| crystal | system | method | result |
|---|---|---|---|
| 1st intermediate of Si-O cleavage by aq. H2PO4⁻ (Si(OSiH3)2(OH)-OH, cluster model for SiO2) | 3 further explicit waters, etchant at 1 mol/L, associative path; at this point: adduct | B3LYP-D4/C-PCM | Si–O_LG distance (LG: leaving group) 1.656 Å |
| second transition state in the aqueous cleavage of the Si-O bond of SiF3-OZr(OH)3 (a cluster model of a silicate of Zr) by water (helped by H3PO4) | 3 further explicit waters, etchant at 1 mol/L, associative path; at this point: H transfer | B3LYP-D4/C-PCM | Si–O_LG distance (LG: leaving group) 1.667 Å; imaginary frequency magnitude 785 cm-1 |
| second transition state in the aqueous cleavage of the Si-O bond of SiH(SiH3)2-OH (a cluster model of silicon) by OH⁻ | 3 further explicit waters, etchant at 1 mol/L, associative path; at this point: Si-O breaks and H transfer | B3LYP-D4/C-PCM | Si–O_LG distance (LG: leaving group) 2.503 Å; imaginary frequency magnitude 63 cm-1 |
| intermediate IM2 in the Si-O bond-breaking reaction of HF2⁻(aq) with the SiO2 model cluster Si(OSiH3)F2-OSiH3 | 6 further explicit waters, etchant at 1 mol/L, associative path; at this point: adduct | B3LYP-D4/C-PCM | Si–O_LG distance (LG: leaving group) 1.769 Å |
| the third transition state in the aqueous cleavage of the Si-O bond of Si(OSiH3)F2-OSiH3 (a cluster model of SiO2) by F⁻ | 1 further explicit water, etchant at 1 mol/L, associative path; at this point: Si-O breaks and H transfer | B3LYP-D4/C-PCM | Si–O_LG distance (LG: leaving group) 1.956 Å; imaginary frequency magnitude 1163 cm-1 |
| product complex of the gas-phase ligand exchange MoO2(acac)2 + SiH2I2 → MoO2(acac)I + SiH2IOC(CH3)(CHC(CH3)(O)) | singlet; acac: acetylacetonate | ωB97X-D3(BJ) | Si–O separation for the bond created by the reaction 1.72 Å; Mayer bond order of the Si–O bond formed in the reaction 1.46 |
| earliest intermediate in the hydrolysis under H3O⁺ acid of the Si-O bond joining Si(OSiH3)2F to OSiH3 (a SiO2 cluster model) in water | 3 further explicit waters, etchant at 1 mol/L, associative path; at this point: adduct | B3LYP-D4/C-PCM | Si–O_LG distance (LG: leaving group) 1.635 Å |
| the transition state of the gas-phase silylation Ni(dmap)2 + Si2H6 → Ni(SiH3)(dmap) + SiH3OCH(CH2N(CH3)2)(CH3) | triplet path; dmap: 1-dimethylamino-2-propoxide | ωB97X-D3(BJ) | forming Si–O bond length 1.78 Å; Mayer bond order of the incipient Si···O bond 0.72 |
| third transition state in the aqueous cleavage of the Si-O bond of Si(CH3)F2-OSiH3 (a cluster model of a low-k organosilicate) by acid hydrolysis with H3O⁺ | 3 further explicit waters, etchant at 1 mol/L, associative path; at this point: Si-O breaks and H transfer | B3LYP-D4/C-PCM | Si–O_LG distance (LG: leaving group) 2.045 Å; imaginary frequency magnitude 413 cm-1 |
| second transition state in the aqueous cleavage of the Si-O bond of Si-OH at a bridgehead of the cage Si(OSiH2O)3SiH (a cluster model of SiO2) by OH⁻ | 3 further explicit waters, etchant at 1 mol/L, associative path; at this point: Si-O breaks | B3LYP-D4/C-PCM | Si–O_LG distance (LG: leaving group) 2.545 Å; imaginary frequency magnitude 149 cm-1 |
| the second intermediate in the aqueous cleavage of the Si-O bond of Si((CH2)3NH2)(OH)2-OSiH3 (a cluster model of a low-k film or a silane's monolayer) by acid hydrolysis with H3O⁺ | 3 further explicit waters, etchant at 1 mol/L, associative path; at this point: adduct | B3LYP-D4/C-PCM | Si–O_LG distance (LG: leaving group) 1.774 Å |
| first intermediate in the aqueous cleavage of the Si-O bond of Si(OH)F2-OH by HF with HCl | 3 further explicit waters, etchant at 1 mol/L, its parts already together, associative path; at this point: adduct | B3LYP-D4/C-PCM | Si–O_LG distance (LG: leaving group) 1.685 Å |
| first intermediate in the cleavage of the Si–O bond of the SiO2 cluster model Si(OH)3-OSi(OH)2F by HF in aqueous solution | 3 further explicit waters, etchant at 1 mol/L, associative path; at this point: adduct | B3LYP-D4/C-PCM | Si–O_LG distance (LG: leaving group) 1.755 Å; new Si–F bond length 1.728 Å; ∠(new bond, bond to LG) 178 ° |
| second transition state in the aqueous cleavage of the Si-O bond of Si(CH3)2(OH)-OSi(OH)3 (a cluster model of a low-k organosilicate) by H3PO4 with H3O⁺ | 3 further explicit waters, etchant at 1 mol/L, its parts already together, associative path; at this point: Si-O breaks and 2 H transfers | B3LYP-D4/C-PCM | Si–O_LG distance (LG: leaving group) 1.912 Å; imaginary frequency magnitude 537 cm-1 |
| third transition state for hydrolysis of the Si-O bond of SiF3-OSiF3, a cluster model of SiO2, by water assisted by H3PO4 in aqueous solution | 3 further explicit waters, etchant at 1 mol/L, associative path; at this point: Si-O breaks and H transfer | B3LYP-D4/C-PCM | Si–O_LG distance (LG: leaving group) 2.265 Å; imaginary frequency magnitude 416 cm-1 |
| fourth intermediate in the aqueous cleavage of the Si-O bond of Si(OSiH3)F2-OSiH3 (a cluster model of SiO2) by acid hydrolysis with H3O⁺ | 1 further explicit water, etchant at 1 mol/L, associative path; at this point: adduct | B3LYP-D4/C-PCM | Si–O_LG distance (LG: leaving group) 1.629 Å |